When Cr at the Mo position in intermetallic Hf<sub>2</sub>MoFe<sub>3</sub> (space group R-3m) (sublattice concentration 1/4) is calculated with GGA-PBEsol (remark: not the ground state), the density of states within about 0.4 eV of the Fermi energy is 1.085 states/eV per atom, the spin polarisation in the vicinity of the Fermi level is -16.16 %, the M<sub>tot</sub> per cell is 6.324 μ_B and the maximum spin magnetic moment on a single atom is 0.738 μ_B.

When intermetallic IrAl<sub>3</sub> (space group P4<sub>2</sub>/mnm) is calculated with GGA-PBEsol, the density of states within about 0.4 eV of the Fermi energy is 0.206 states/eV per atom.

When Nb at the Cu position in Cu<sub>3</sub>AsS<sub>4</sub> (space group P-43m) (sublattice concentration 1/12) is calculated with GGA-PBEsol (remark: doubtful: the average over energy may be far from the value at the Fermi level itself, and can even change the other way), the density of states within about 0.4 eV of the Fermi energy is 0.322 states/eV per atom.

When a neutral V vacancy (site 4 of 7) in V15W (space group Cmmm) (32-atom cell) is calculated with r²SCAN, the density of states within about 0.4 eV of the Fermi energy is 1.447 states/eV per atom.

We ran v2-sregTM on Au5Zn2 (space group C2/c) and found that its density of states within about 0.4 eV of the Fermi energy is 0.259 states/eV per atom.

We ran r²SCAN on LaB2C (space group R-3m) and found that its density of states within about 0.4 eV of the Fermi energy is 0.275 states/eV per atom.

We ran r2SCAN+SOC on Re at a substitutional site in bcc tantalum metal (sublattice concentration 1/32) and found that its density of states within about 0.4 eV of the Fermi energy is 1.219 states/eV per atom.

We ran GGA-PBEsol on a neutral Si vacancy (site 1 of 3) in platinum nickel silicide (PtNi<sub>2</sub>Si<sub>3</sub>) (space group R3m) (24 atoms per supercell) and found that its density of states within about 0.4 eV of the Fermi energy is 0.414 states/eV per atom.

When Ga at the In position (site 2 of 2) in intermetallic SrLa<sub>5</sub>In<sub>4</sub> (space group P4/mmm) (sublattice concentration 1/16) is calculated with AM05, the density of states within about 0.4 eV of the Fermi energy is 1.044 states/eV per atom.

We ran HSE on La at the Ba position in intermetallic Ba<sub>2</sub>Au<sub>3</sub>AgGa<sub>4</sub> (space group C222) (sublattice concentration 1/6) and found that its density of states within about 0.4 eV of the Fermi energy is 0.456 states/eV per atom.

We ran HSE on intermetallic Ca<sub>2</sub>Ag<sub>2</sub>Al<sub>3</sub> (space group C2/m) and found that its density of states within about 0.4 eV of the Fermi energy is 0.388 states/eV per atom.

When Se at the S position (next to 2 La and 4 Y) in lanthanum yttrium sulfide (La<sub>3</sub>Y<sub>5</sub>S<sub>8</sub>) (space group R-3m) (sublattice concentration 1/16) is calculated with LDA, the density of states within about 0.4 eV of the Fermi energy is 0.453 states/eV per atom.

When W at the Cu position in B2 PdCu (sublattice concentration 1/16) is calculated with OFR2, the density of states within about 0.4 eV of the Fermi energy is 0.456 states/eV per atom.

We ran GGA-PBEsol on a neutral Ti-on-V antisite (site 2 of 2) in TiTaV2O6 (space group R3) (40-atom cell) and found that its density of states within about 0.4 eV of the Fermi energy is 0.454 states/eV per atom, its spin polarisation in the vicinity of the Fermi level is 21.45 %, its M<sub>tot</sub> per cell is 12.92 μ_B and its maximum spin magnetic moment on a single atom is 1.446 μ_B.

We ran r²SCAN on neutral antisite Ca on the Mg sublattice in intermetallic Ca<sub>5</sub>Mg (space group P-62m) (36 atoms per supercell) and found that its density of states within about 0.4 eV of the Fermi energy is 1.083 states/eV per atom.

When Fe at the Ta position (site 2 of 2) in tantalum triselenide (space group P2<sub>1</sub>/m) (sublattice concentration 1/8) is calculated with rVV10, the density of states within about 0.4 eV of the Fermi energy is 0.312 states/eV per atom, the spin polarisation in the vicinity of the Fermi level is 2.43 %, the M<sub>tot</sub> per cell is 3.088 μ_B and the maximum spin magnetic moment on a single atom is 2.850 μ_B.

We ran LDA on Li at the Au position (site 1 of 3) in intermetallic Ca<sub>2</sub>MgAu<sub>4</sub>Ga<sub>3</sub> (space group P-4m2) (sublattice concentration 1/16) and found that its density of states within about 0.4 eV of the Fermi energy is 0.470 states/eV per atom.

When Ta4V3Rh (space group P4/mmm) is calculated with mBEEF, the density of states within about 0.4 eV of the Fermi energy is 1.083 states/eV per atom.

We ran HSEsol on Pb at the Ag position (site 3 of 4) in intermetallic Au<sub>5</sub>Ag<sub>4</sub>In<sub>6</sub> (space group Cm) (sublattice concentration 1/12) and found that its density of states within about 0.4 eV of the Fermi energy is 0.303 states/eV per atom.

When Zr at the Hf position (site 1 of 2) in Hf<sub>4</sub>C<sub>2</sub>SbAs (space group P-6m2) (sublattice concentration 1/16) is calculated with GGA-PBEsol, the density of states within about 0.4 eV of the Fermi energy is 0.418 states/eV per atom.

When Sr substituting for Ti in α-Ti (space group P63/mmc) (5.56% Sr) is calculated with HSEsol, the density of states within about 0.4 eV of the Fermi energy is 0.721 states/eV per atom.

We ran GAM on In at the Pd position (site 1 of 3) in intermetallic Co<sub>4</sub>Pd<sub>3</sub>Ni<sub>3</sub> (space group P3m1) (8.33% In doping) and found that its density of states within about 0.4 eV of the Fermi energy is 1.123 states/eV per atom, its spin polarisation in the vicinity of the Fermi level is -72.53 %, its M<sub>tot</sub> per cell is 40.51 μ_B and its maximum spin magnetic moment on a single atom is 1.992 μ_B.

When Ba substituting for La in LaIrAl6 (space group P4/mmm) (1 in 4) is calculated with PBEsol+SOC, the density of states within about 0.4 eV of the Fermi energy is 0.345 states/eV per atom.

When Na at the Mg position in AlB2-type magnesium diboride (sublattice concentration 1/8) is calculated with LDA, the density of states within about 0.4 eV of the Fermi energy is 0.235 states/eV per atom.

When Ca<sub>8</sub>Ir<sub>8</sub>SO<sub>27</sub> (space group C2) is calculated with r2SCAN+D3(BJ)+SOC, the density of states within about 0.4 eV of the Fermi energy is 0.630 states/eV per atom.

When intermetallic WMoRuPt (space group Pmmm) is calculated with r2SCAN+SOC, the density of states within about 0.4 eV of the Fermi energy is 0.571 states/eV per atom.

We ran HSE on the neutral Te self-interstitial in barium molybdenum telluride (BaMo<sub>6</sub>Te<sub>8</sub>) (space group R-3) (30 atoms per supercell) (remark: doubtful: the average over energy may be far from the value at the Fermi level itself, and can even change the other way) and found that its density of states within about 0.4 eV of the Fermi energy is 0.229 states/eV per atom.

We ran HSE on a neutral Cu vacancy in intermetallic MgTiCu<sub>4</sub> (space group F-43m) (24 atoms per supercell) and found that its density of states within about 0.4 eV of the Fermi energy is 0.473 states/eV per atom.

We ran r²SCAN on a neutral Ag-on-Y antisite (site 2 of 2) in Y3Pd12Ag (space group P4/mmm) (32-atom cell) and found that its density of states within about 0.4 eV of the Fermi energy is 0.684 states/eV per atom.

We ran r2SCAN+rVV10 on Co at the As position in silver orthoarsenate (space group P-43n) (sublattice concentration 1/4) and found that its density of states within about 0.4 eV of the Fermi energy is 0.292 states/eV per atom, its spin polarisation in the vicinity of the Fermi level is -9.51 %, its M<sub>tot</sub> per cell is 5.974 μ_B and its maximum spin magnetic moment on a single atom is 2.964 μ_B.

When neutral antisite Ti on the Hf sublattice in ordered Hf<sub>0.5</sub>Ti<sub>1.5</sub>C (space group P6<sub>3</sub>/mmc) (48 atoms per supercell) is calculated with r2SCAN+SOC, the density of states within about 0.4 eV of the Fermi energy is 0.598 states/eV per atom.

We ran r²SCAN on Pt at the Ni position in intermetallic WNi<sub>3</sub> (space group Pm-3n) (8.33% Pt doping) and found that its density of states within about 0.4 eV of the Fermi energy is 0.383 states/eV per atom.